DFT results

Calculations on Heusler Ni2ZrAl (r²SCAN geometry) with PBEsol + Boltzmann transport with a constant relaxation time (remark: the same calculation in r2SCAN missed its lab check on Hall coefficients for a constant mean free path; the lattice has imaginary phonons at 295 K in one or more functionals) yield an ordinary Hall coefficient for ω_cτ ≪ 1 at 295 K (R_H < 0 for electrons) of 0.303 ×10⁻¹⁰ m³/C.